Calculated properties

O vacancy with added F near the interface of SiO$_2$ on the polar faces of 4H-SiC, 0.7 Å into the amorphous SiO2 from interface 2, the C face, (000-1), of 4H-SiC against SiO2 / HISS (remark: one site in one model; shallow levels aren't counted; its depth differs with its charge) / thermodynamically stable charge state with E$_F$ at the 4H-SiC valence band maximum 0.00 e / stable charge state for E$_F$ at the 4H-SiC conduction band minimum -1 e